| Crystal | Symmetry | Functional | Result | experiment |
|---|---|---|---|---|
| SrNdCuS$_{3}$ | Pnma | r²SCAN shifted to the HSE06 gap | a-axis refractive index at 589 nm 2.63; index of refraction for b-polarized light (589 nm) 2.62; n (E ∥ c, λ = 589 nm) 2.54 | - |
| Ba$_{2}$CrO$_{4}$ | P2$_{1}$/m | r²SCAN+U shifted to the HSE06 gap | index of refraction at 589 nm for light polarized perpendicular to the ab-plane 1.94; index of refraction for b-polarized light (589 nm) 1.96; a-axis refractive index at 589 nm 2.04 | - |
| rubidium hexafluoromanganate(IV) | P6$_{3}$mc | r²SCAN+U shifted to the HSE06 gap | n$_{o}$(589 nm) 1.56; n (E ∥ c, λ = 589 nm) 1.55 | refractive index = 1.5 (hexagonal, K2MnF6 type, approximate, mean of weakly birefringent crystal) |
| SrB$_{2}$Cl$_{8}$ | C2/c | r²SCAN+rVV10 shifted to the HSE06 gap | refractive index at 589 nm normal to the bc plane 1.71; n (E ∥ c, λ = 589 nm) 1.72; index of refraction for b-polarized light (589 nm) 1.73 | - |
| CrGeVO6 | P42nm | r²SCAN+U shifted to the HSE06 gap | n$_{o}$(589 nm) 3.37; n (E ∥ c, λ = 589 nm) 3.08 | - |
| RhSbSe$_{4}$ | C2/m | r²SCAN+rVV10 shifted to the HSE06 gap | refractive index at 589 nm normal to the bc plane 3.80; index of refraction for b-polarized light (589 nm) 4.33; n (E ∥ c, λ = 589 nm) 5.16 | - |
| IrAsS | Pca21 | r²SCAN shifted to the HSE06 gap | a-axis refractive index at 589 nm 3.86; index of refraction for b-polarized light (589 nm) 3.86; n (E ∥ c, λ = 589 nm) 3.87 | - |
| BeZnSn$_{2}$As$_{4}$ | I$\bar{4}$ | r²SCAN shifted to the HSE06 gap | n$_{o}$(589 nm) 4.19; n (E ∥ c, λ = 589 nm) 4.10 | - |
| CoTa$_{3}$(PO$_{4}$)$_{6}$ | P1 | r²SCAN+U shifted to the HSE06 gap | principal refractive index at 589 nm (axis inclined 50° to c) 1.76; index of refraction at 43° to the b-axis for a wavelength of 589 nm 1.77; RI at 589 nm (vibration direction 30° from a) 1.80 | - |
| Li$_{6}$CoFe(CO$_{3}$)$_{2}$(PO$_{4}$)$_{2}$ | Pm | r²SCAN+U shifted to the HSE06 gap | index of refraction for b-polarized light (589 nm) 1.61; RI at 589 nm (vibration direction 31° from a) 1.67; principal refractive index at 589 nm (axis inclined 24° to c) 1.70 | - |
| BaTa(PO4)2 | C2/m | r²SCAN shifted to the HSE06 gap | principal refractive index at 589 nm (axis inclined 34° to c) 1.72; RI at 589 nm (vibration direction 41° from a) 1.77; index of refraction at 11° to the b-axis for a wavelength of 589 nm 1.80 | - |
| Ga$_{3}$V$_{8}$Mo$_{4}$S$_{24}$ | P1 | r²SCAN shifted to the HSE06 gap | principal refractive index at 589 nm (axis inclined 17° to c) 3.66; refractive index at 589 nm nearly normal to the bc plane 3.91; index of refraction at 41° to the b-axis for a wavelength of 589 nm 4.07 | - |